DFT results

At the r²SCAN level, CuNpSe₂ (#14) shows a magnetisation of 0.52 T.